First-principles data

formula & symmetry & system & theory & surface energy [J/m2] \\
\hline
tetragonal tungsten disilicide(001) & - & film 15.7 angstroms in thickness & PET-OMat-S (machine-learned potential) & 2.27 \\
W$_3$Mo$_2$(010) & Fmmm & film 8.9 angstroms in thickness & DFT (PBEsol) & 3.37 \\
sodium tetrasulfide(110) & I$\bar{4}$2d & film 6.9 angstroms in thickness & MACE-MPA-0 (machine-learned potential) & 0.23 \\
Cd$_2$As$_3$I(001) & C2/c & film 7.8 angstroms in thickness & MACE-MPA-0 (machine-learned potential) & 0.41 \\